DFT results

When Ni at the Σ3 (112)[1-10] symmetric tilt grain boundary of bcc Mo (one impurity atom per 0.73 nm²) is calculated with PBEsol (remark: the same calculation in r2SCAN missed its lab check), the segregation energy at the most stable site, relative to a substitutional site in bulk Mo (negative = favorable segregation) is -0.41 eV.